DFT results

Nb<sub>5</sub>TaAs<sub>2</sub>P<sub>4</sub> (Imm2, no. 44) (under biaxial strain of -3% in the (001) plane, other dimensions fixed) was studied in r²SCAN, where its mean distance to the nearest neighbour equals 2.502 Å, its shortest distance from Nb to its first shell of neighbours equals 2.488 Å and its longest distance from Nb to its first shell of neighbours equals 2.571 Å.

B2 IrAl (Pm-3m) (+1.5% biaxial strain in the (110) plane) was studied in r²SCAN, where its lowest optical phonon at the zone centre (negative if imaginary) equals 260.3 cm⁻¹.